First-principles data

rev-vdW-DF2 predicts that the band of the Hf-O stretch of O bonded to Hf and Zn (mixed with the motion of the slab's own bonds; one mode per cell) at the reacting site after the step Zn-O-H* + Hf(NMe2)4 → Zn-O-Hf(NMe2)3* + HNMe2 (earlier: ZnMe2 binds at O-H and loses Me as CH4, then H2O replaces the grafted group's Me with OH, releasing CH4) on (101) surface of α-cristobalite SiO$_{2}$ with 4.9 Q³ silanols/nm² (A$_{cell}$ = 1.6 nm²) (remark: not checked against measurements; the product may have lower forms; less sure, as it couples to atoms that were held) has an infrared intensity (per cell, field normal to the surface) of 190 km/mol.